First-principles data

PBE0-D3(BJ)//ωB97X-D3(BJ) gives gaseous BH(NH3) (name: amminehydridoboron) (remark: a ground state's spin is unsure) an electronic energy of the triplet relative to the singlet of -0.04 eV.